DFT results

[LAK + Landauer transport] W at the Σ7 (321)[-111] symmetric tilt grain boundary in fcc Cu, substituting for Cu, 4.18 solute atoms per nm² (remark: the same calculation in r2SCAN missed its lab check on pure metals' clean boundaries; may not be converged): specific resistance added to the clean boundary's = 0.776 fΩ m², specific resistance = 0.938 fΩ m², mean electron reflection probability = 51.7 %, Landauer conductance per area = 0.5514 ×10¹⁵ S/m²
[PBEsol with spin–orbit coupling + Landauer transport] Cl at the Σ3 (112)[1-10] coherent twin boundary in bcc W, on W sites, solute coverage 2.71 atoms/nm² (remark: the same calculation in r2SCAN missed its lab check on pure metals' clean boundaries; may not be converged): specific resistance added to the clean boundary's = 0.48 fΩ m², specific resistance = 1.67 fΩ m², mean electron reflection probability = 56.6 %, Landauer conductance per area = 0.3384 ×10¹⁵ S/m²
[PBEsol + Landauer transport] Mn at the Σ3 (110) twist grain boundary in bcc Mo, substituting for Mo, 2.37 solute atoms per nm² (remark: the same calculation in r2SCAN missed its lab check on pure metals' clean boundaries; the functionals differ widely on the added resistance; what a magnetic solute adds depends strongly on the functional; the functionals differ on the solute's moment; may not be converged): specific resistance added to the clean boundary's = 0.085 fΩ m², specific resistance = 0.826 fΩ m², mean electron reflection probability = 49.7 %, Landauer conductance per area = 0.6021 ×10¹⁵ S/m²
[LAK + Landauer transport] Mg at the Σ5 (001) twist grain boundary in fcc Ir, substituting for Ir, 2.71 solute atoms per nm² (remark: the same calculation in r2SCAN missed its lab check on pure metals' clean boundaries; may not be converged): specific resistance added to the clean boundary's = 0.251 fΩ m², specific resistance = 0.875 fΩ m², mean electron reflection probability = 63.5 %, Landauer conductance per area = 0.7264 ×10¹⁵ S/m²
[LAK + Landauer transport] Σ9(221)[1-10] STGB in CsCl-type RuAl with W substituted for Al, solute coverage 3.75 atoms/nm² (remark: the same calculation in r2SCAN missed its lab check on pure metals' clean boundaries; the solute hardly binds there; the solute's site lies off the boundary plane; may not be converged): specific resistance added to the clean boundary's = 0.545 fΩ m², specific resistance = 1.45 fΩ m², mean electron reflection probability = 66.6 %, Landauer conductance per area = 0.4607 ×10¹⁵ S/m²